Computed values

amorphous InGaZnO4 of low density (4.75 g/cm³), O atom (of a hydroxyl; neighbours In at 2.06 Å (which has 4 O), In at 2.30 Å (5 O); H at 0.968 Å; 0.97 Å from the defect) at interstitial H (charge +1; as a hydroxyl; nearest metals In at 2.6 Å, In at 2.6 Å, Zn at 3.7 Å, Zn at 3.7 Å and Zn at 3.8 Å), 1 eV broadening, energy scale calibrated to ZnO's measured peak / LAK with a full core hole on r2SCAN geometries (remark: not checked against measurements; a learned potential made the glass) / peak absorption cross section at the oxygen K edge (1st peak out of 3) 1.35 Mb / O K-edge absorption cross section at the 2nd of 3 peaks 0.73 Mb / O K-edge XANES intensity at the top of peak 3 of 3 (as a cross section) 0.52 Mb